Computed values

Formula & Symmetry & Case & Functional & Result \\
\hline
antifluorite Rb$_{2}$O & Fm-3m, cubic & - & GW (G₀W₀@r²SCAN) & calculated band-gap energy 3.12 eV \\
Rb7Mn4F18 & R3m & - & r²SCAN+U & net magnetic moment μ 0.24 μB/atom \\
Cr3Si-type Nb$_{3}$Os & - & - & r2SCAN & net magnetic moment μ 0.00 μB/atom \\
YFe$_{2}$Si$_{2}$ & I4/mmm, tetragonal & - & PBE & formation enthalpy -0.68 eV/atom \\
Cs$_{2}$Rb$_{2}$SeS$_{3}$ & Pmm2, orthorhombic & - & r2SCAN & net magnetic moment μ 0.00 μB/atom \\
NbNi$_{4}$Ga$_{3}$ & Im-3m, cubic & - & PBE & formation enthalpy -0.26 eV/atom \\
VReO6 & P1 & - & r²SCAN+rVV10 & bulk modulus B 62 GPa \\
CdGeO$_{3}$ & I-4, tetragonal & temperature: 800 & PET-MAD & average linear CTE (300–800 K, MD with a universal MLIP) 3.9 10⁻⁶/K; α$_{max}$ − α$_{min}$ among the a, b and c axes (300 K to 800 K, uMLIP-MD) 8.8 10⁻⁶/K \\